zircon (ZrSiO4), (110)-oriented surface, 4.7 Å thick film / PBE (remark: doubtful: it includes the strain energy of another functional's geometry) / surface energy: 1.09 J/m2
Cd4SSe2Te in P3m1, point defect V_S^{×}, 32-atom host supercell / PBE / mean outward shift of the defect site's first shell of neighbours: -0.068 Å / largest shift of a host atom: 0.777 Å
NbS2, sheet / PBE / density of states within about 0.4 eV of the Fermi level: 0.522 states/eV per atom
TaNbTi6Si8 in Fmmm / PET-OMat-S (machine-learned potential) / formation energy: -0.47 eV/atom